{"compound": "InGaZnO4 (amorphous, low density, 5.53 g/cm³)", "system": "O atom (bonded to 1 Ga and 2 Zn; 2.83 Å from the defect) at an O vacancy holding one H (charge +1; as H on metal; the missing O was bonded to 1 Ga and 2 Zn; nearest metals Zn at 2.1 Å, Ga at 2.2 Å, Zn at 2.5 Å, Zn at 3.3 Å and Ga at 3.8 Å)", "method": "LAK on r²SCAN geometries", "remark": "such values missed their lab check; a learned potential made the glass; includes a lasting rearrangement of the glass", "quadrupole coupling C_Q of ¹⁷O [MHz]": 3.87}